AlIn3Sr3 (space group #44) by r²SCAN+rVV10 → shear modulus 22 GPa, Young's modulus 53 GPa
Pd by DFT (PBEsol) → shear modulus 51 GPa, Young's modulus 141 GPa [experimental value: shear modulus 44.1 GPa (polycrystal, 293 K), Young's modulus 123 GPa (fcc)]
Hf3OTa (space group #221) by r2SCAN meta-GGA → shear modulus 91 GPa, Young's modulus 232 GPa
Hf4CuGe4 (space group C2/m) by r2SCAN meta-GGA → shear modulus 78 GPa, Young's modulus 199 GPa
Ag2SiP2 (space group I-42d) by r2SCAN meta-GGA → shear modulus 41 GPa, Young's modulus 107 GPa
Hf3Al (space group P63/mmc) by r²SCAN+rVV10 → shear modulus 62 GPa, Young's modulus 158 GPa
CuO4Ru (space group #65) by r2SCAN meta-GGA → shear modulus 88 GPa, Young's modulus 230 GPa
Ca2Zn12Al5 (space group R-3m) by r2SCAN meta-GGA → shear modulus 46 GPa, Young's modulus 115 GPa